DFT results

When Ba15CaO4F24 in Cm is calculated with PBE0, the magnetic moment is 0.0 μB/atom.
We ran HSE06 on NbV3O8 in Cmmm, No. 65 and found that its formation energy is -2.7 eV/atom.
When the (1 0 0) K2Mn3F8 surface in C2/m, No. 12 is calculated with r²SCAN+U, the ionization potential is 3.4 eV.
We ran HSE06 on BiSb3S6 in P21/m, No. 11 and found that its calculated band gap is 1.4 eV.
When La2Ni3IrSi4 in P4mm, No. 99 is calculated with r2SCAN, the shear modulus is 55 GPa and the Young's modulus is 145 GPa.
We ran r2SCAN on Ni8Ir in I4/mmm, No. 139 and found that its volume is 11 Å³/atom.
When CaHg3Cd8S12 in P1, No. 1 is calculated with HSEsol, the formation energy is -0.7 eV/atom.
When ordered BeSn0.5Si0.5As2 in I-4, No. 82 is calculated with r²SCAN with spin-orbit coupling, the band gap with spin-orbit coupling in r2SCAN is 0.85 eV.
We ran r²SCAN+rVV10 on the (0 1 1) Ag8MnSn3Te4S8 surface in Fmm2, No. 42 and found that its surface energy is 0.4 J/m2.
When petedunnite (CaZnSi2O6) is calculated with r²SCAN+U ΔSCF, scaled to measurement, the estimated energy of Ce³⁺'s lowest 4f-5d absorption is 3.78 eV.
When ZrSiO4 in I41/amd, No. 141 is calculated with mBJ, the calculated excess of the least direct gap over the band gap in mBJ is 0.13 eV.
We ran r2SCAN on the (1 0 0) Li2MgSnS4 surface in I-4, No. 82 and found that its surface energy is 0.7 J/m2.
When La2Mg5Ag5 in Pmmm, No. 47 is calculated with r2SCAN, the bulk modulus is 59 GPa.
When YRh2 in P63/mmc, No. 194 is calculated with r²SCAN+rVV10, the magnetic moment is 0.0 μB/atom.
When Zr5C3Sb2 in R-3m is calculated with r2SCAN, the bulk modulus is 154 GPa.
We ran r2SCAN on Ruddlesden–Popper Ba3Zr2O7 and found that its shear modulus is 70 GPa and its Young's modulus is 179 GPa.